Calculated properties

With ωB97M-V//ωB97X-D3(BJ), we obtain for the gas-phase protolysis SiCl(CH3)3 + CH3C(O)OH → Si(CH3)3(OC(CH3)(O)) + HCl an Eckart tunnelling factor κ at 100 °C for the highest TS of 1, an Eckart tunnelling factor κ at 200 °C for the highest TS of 1, an Eckart tunnelling factor κ at 300 °C for the highest TS of 1 and an Eckart tunnelling factor κ at 400 °C for the highest TS of 1. Calculations on an O atom (bonded to 2 In and 1 Ga; 2.73 Å from the defect) at an O vacancy with one H 4.4 Å away (charge +1; as H on metal; the missing O was bonded to 1 In and 2 Ga; the metals nearest to the vacant site are Ga at 2.1 Å, Ga at 2.5 Å, In at 2.7 Å, In at 3.1 Å and Ga at 3.2 Å) in non-crystalline In-Ga oxide of metal composition In:Ga = 2:1 with r2SCAN meta-GGA (remark: not checked against measurements; a learned potential made the glass; without the cell's charged background, about 0.2 eV higher per unit of positive charge; with the core hole its sign may differ) yield an O 1s XPS binding energy shift (initial-state approximation) referenced to the mean of all O sites in the defect-free film of 0.03 eV and an O 1s binding energy shift without final-state effects, relative to the same atom in the absence of the defect of 0.11 eV. With r²SCAN ΔSCF, we obtain for an In atom (with a share of the trapped electrons; neighbours O at 2.08, 2.09 and 2.24 Å; nearest metal In at 2.92 Å; 1.36 Å from the defect) at an O vacancy (charge 0; the missing O was bonded to 4 In; nearest metals In at 1.4 Å, In at 2.1 Å, In at 2.2 Å, In at 2.5 Å and In at 3.8 Å) in amorphous In-Ga-Zn-O (In:Ga:Zn = 10:1:1) (remark: not checked against measurements; a learned potential made the glass; it may ionize in a larger cell) an In 3d core-level binding energy shift relative to the In average in the defect-free film of -0.30 eV. With LC-ωPBE-D3(BJ)/SMD//B3LYP-D4, we obtain for silicon-germanium bond oxidation by an aqueous etchant of H₂O₂ plus HCl in the Si(GeH₃)₃-GeH₃ cluster used to model SiGe (+3 explicit H2O, [preassociated etchant] = 1 M, one-step oxidation) (remark: this method missed its lab check) a reactant-complex free energy at 25 °C, referenced to the free reactants of 26.7 kJ/mol, a ΔG‡ relative to separated reactants for Si-O bond formation, Ge-O bond formation, Si-Ge bond breaking, O-O bond breaking and 2 H transfers, 25 °C of 178.8 kJ/mol and a relative free energy of the product complex (PC) at 25 °C, with the sum of the isolated reactants set to zero of -384.5 kJ/mol. With r²SCAN with half a core hole, we obtain for an O atom (neighbours Ga at 1.95 Å (which has 4 O), In at 2.16 Å (5 O), In at 2.25 Å (5 O), In at 2.34 Å (6 O)) in amorphous InGaZnO₄ generated with a cooling rate of 3 K/ps (undefected host, quenched structure no. 7, broadening width 1 eV, energies corrected to reproduce the experimental peak in ZnO) (remark: such values missed their lab check; a learned potential made the glass) an O K-edge absorption threshold (taken at a cross-section of 0.25 Mb) of 532.10 eV, a center of mass of the O K-edge XAS spectrum between 528 and 548 eV of 538.19 eV, a X-ray absorption peak energy E_p (O K edge, 1st of 2 peaks) of 534.0 eV and an E_peak (O K-edge XAS, 2nd of 2 peaks) of 539.2 eV. Calculations on the bond-breaking step N₂O* → NO* + nitrogen adatom on molybdenum (110) with a preadsorbed CH₂CHCHCH₂ density of 1.8 nm⁻² (cell cross-section 1.12 nm^2) with r²SCAN+rVV10//rev-vdW-DF2 (remark: not checked against measurements; the layer rearranges into a higher form than its reference, and a lower one may exist; an adsorbed state may be short-lived; it may split as it lands; the layer rearranges into a lower form than its reference; the layer has a lower arrangement that the search missed) yield a reaction energy relative to isolated adsorbed species, without coadsorbate interactions of -2.54 eV. With r²SCAN with semicore states, we obtain for an O atom (bonded to 1 Ga and 3 Zn at 1.87 to 2.24 Å) in amorphous In-Ga-Zn-O (In:Ga:Zn = 1:3:6) (pristine, quenched model 7) (remark: such values missed their lab check; a learned potential made the glass; the sign means little, as η is near 1) a ¹⁷O quadrupole coupling constant (C_Q) of 3.08 MHz. With BEEF-vdW on rescaled rev-vdW-DF2 geometries, we obtain for the Ru(10-11) slab with a single Sb-for-Ru substitution at 2.3 Å depth (remark: the same calculation in rev-vdW-DF2 missed its lab check on pure metals) an E_form(Sb_Ru) with respect to SbH₃(g) − 3/2 H₂(g) and solid Ru of -0.36 eV and a seg. energy (ref. like site at depth 4.4 Å, negative favors this site) of 0.20 eV. With r2SCAN meta-GGA, we obtain for a Ga dangling bond (backed by three N) with added H near the interface of Al2SiO5 on GaN(0001) (0.8 Å into the GaN from interface 1, the Ga face, (0001), of GaN against Al2SiO5) (remark: one site in one model; this method missed its lab check) a length of the Ga-H bond, charge 0 of 1.528 Å, a gallium–hydrogen harmonic stretching wavenumber, charge state 0 of 2129 cm^-1, an anharmonic Ga-H stretch vibration wavenumber, q = 0 of 2085 cm^-1, a harmonic Ga-D stretch wavenumber at charge state 0 of 1516 cm^-1 and an anharmonic Ga-deuterium stretching vibrational frequency in the 0 charge state of 1494 cm^-1. Calculations on Ta on Al's site in Mo3Al (Pm-3n) (rich limits set by the pure elements or spontaneous vacancies, ignoring other compounds) with optB86b-vdW on r²SCAN geometries (remark: not checked against measurements) yield a Ta impurity formation energy in the Mo-rich limit, referenced to bulk Ta of 0.41 eV and a Ta impurity formation energy in the Al-rich limit, referenced to bulk Ta of 1.32 eV. Calculations on the Sc–vacancy complex (Sc_{Hf}–v_{O}) in monoclinic HfO₂ (#14) (4-coordinate O site, mean O–Hf bond length 2.20 Å, spin-only moments 0 μB (charge -1) and 1 μB (charge -2)) with HISS (remark: the pair isn't bound at some charges; such values missed their lab check) yield an energy released on relaxing charge state -1 from the equilibrium geometry of charge state -2 to its own of 0.82 eV, a HR factor, q = -1, starting at the q = -2 geometry of 21, an effective phonon energy at charge -1, -1/-2 configuration coordinate of 30 meV and an effective phonon energy at charge -2, -1/-2 configuration coordinate of 29 meV. Calculations on phosphorus diffusion along the (001) Σ5 twist boundary in fcc Ir with r2SCAN meta-GGA (remark: this method missed its lab check) yield a relative energy of substitutional P, referenced to the most stable P state there of 0.00 eV, a ΔE(P_Ir–V_Ir) vs. the lowest-energy P configuration there of 0.60 eV and an interstitial or interstitialcy P defect energy, with the most stable P state there as zero of 0.37 eV. Calculations on a Ga atom (bonded to 5 O at 1.87 to 2.00 Å) in non-crystalline Ga-Zn oxide of metal composition Ga:Zn = 5:1 (pristine, quenched model 4) with LAK on r²SCAN geometries (remark: such values missed their lab check; a learned potential made the glass; the sign means little, as η is near 1) yield a ⁷¹Ga quadrupolar coupling constant C_Q of 7.5 MHz. With r²SCAN+rVV10 on rev-vdW-DF2 geometries, we obtain for an ordered monolayer of the thiol C11H25NS (R-SH → RS* + ½ H2, R = 11-aminoundecyl) on clean Cu(100) (remark: this kind of calculation missed its lab check; without the metal adatoms that real thiolates bind) a surface density that minimises the energy per adsorbed molecule (3.94, 4.51 and 5.26 compared) of 3.94 molecules/nm². Calculations on a Zn atom (bonded to 4 O and 1 H; to 4 O without the defect; 1.79 Å from the defect) at interstitial H (charge -1; as H on metal; nearest metals Zn at 1.6 Å, Zn at 1.8 Å, Zn at 2.5 Å, In at 2.9 Å and Zn at 3.3 Å) in non-crystalline In-Zn oxide of metal composition In:Zn = 1:2 with LAK on r²SCAN geometries (remark: such values missed their lab check; a learned potential made the glass; usually not the lowest form at this charge) yield a ⁶⁷Zn NMR quadrupolar coupling parameter C_Q of 20.4 MHz. With RPBE on rescaled rev-vdW-DF2 geometries, we obtain for outward diffusion of O at the TiN(100) surface (weakest-bound of 4 O adatoms per supercell (5.6 atoms/nm²), from its preferred site 2.15 to 4.3 Å below the surface to its preferred subsurface site in the top 2.15 Å, others still adsorbed) (remark: not checked against measurements; metastable, as a structure with a displaced host atom lies over 1 eV lower; the saddle leads to a state with a displaced host atom; not the effective barrier, as the route passes a lower minimum that would trap the atom) an energy of the saddle point relative to the starting site, without zero-point energy of 1.13 eV. With r²SCAN+rVV10, we obtain for Y,P co-doped antipolar orthorhombic Pbca HfO₂ with 9.38% Y and 9.38% P on the cation sites (fully relaxed, single Hf₂₆Y₃P₃O₆₄ SQS) a mean Y charge state from Bader partitioning, positive for electron loss of 2.27 e, a mean Hf charge state from Bader partitioning, positive for electron loss of 2.72 e, a mean P charge state from Bader partitioning, positive for electron loss of 3.86 e and a mean O charge state from Bader partitioning, positive for electron loss of -1.39 e. Calculations on the Ge–Zn complex (Ge_{Si}–Zn_{Si}) in Si (M_tot = 2 μ_B at q = 0, M_tot = 1 μ_B at q = -1) with HISS (remark: the spin is unsure; such barriers missed their lab check, and real ones can be far lower) yield an E_b (Marcus), electron capture, q = 0 of 0.97 eV and an E_b (Marcus), hole capture, q = -1 of 0.11 eV. With r²SCAN+rVV10, we obtain for a Ge dangling bond (backed by three Ge) near the interface of GeO2 on Ge(001) (0.9 Å into the Ge from interface 1, total charge 0, reaction: Ge-H + NH3 → Ge-NH2 + H2) (remark: one path at one site in one model; a route with other bond changes is lower; an end point may not be fully relaxed; not checked against measurements) a forward activation energy of 1.83 eV and a barrier height for the reverse reaction of 1.59 eV. Calculations on a W atom (bonded to 2 O and 2 Cl, and to O of the surface) of intact adsorbed WO2Cl2 on (101) face of alpha-cristobalite SiO₂ carrying 4.9 hydroxyls per square nanometre as single silanols (surface coverage 0.61 nm⁻²) with r²SCAN on r²SCAN+rVV10 geometries yield a ground-state partial charge on W from Bader analysis of 2.66 e, a Bader charge of W with the core hole (hole charge included) of 2.48 e and a Bader electrons gained by the adsorbate upon core-hole creation (overestimates the charge transfer) of 0.12. Calculations on oxygen vacancy near the a-Al₂O₃/a-SiO₂ interface (1.2 Å from interface 2 on the amorphous Al₂O₃ side) with HSE06 hybrid DFT (remark: one site in one model; the glass itself may hold the carrier; this method missed its lab check) yield a Fermi level above the amorphous Al₂O₃ VBM at which charge states 0 and -1 have equal formation energy of 5.01 eV and a Fermi level above the amorphous Al₂O₃ VBM at which charge states -1 and -2 have equal formation energy of 5.35 eV. Calculations on an In atom (bonded to 5 O; 3.50 Å from the defect) at an O vacancy holding one H (charge -1; as H on metal; the missing O was bonded to 4 In; nearest metals In at 1.9 Å, In at 1.9 Å, In at 2.2 Å, In at 2.7 Å and In at 3.9 Å) in amorphous In-Ga-Zn oxide (In:Ga:Zn = 4:1:1) with LAK on r²SCAN geometries (remark: such values missed their lab check, which had only other elements; a learned potential made the glass; it may ionize in a larger cell; metals trap two of the electrons, and in HSE06 such forms are almost never as stable as charge +1) yield a ¹¹⁵In quadrupole coupling C_Q (eQV_zz/h) of 251 MHz. With r2SCAN meta-GGA, we obtain for an In-on-Zn substitution (In_{Zn}) in zinc-blende ZnS (#216) a Bader charge on In for defect charge state q = +1 of 1.37 e. Calculations on a 6-layer stack of BN in Ab Bc Ca Bc Ab Bc stacking (stacking written from the bottom layer up, anion sites capitalized) with r²SCAN+rVV10 yield an a (fixed at the monolayer value) of 2.498 Å, an electrostatic potential of the top vacuum region relative to the bottom one of 114.6 mV and a vertical 2D polarization (up is positive) of 1.015 pC/m.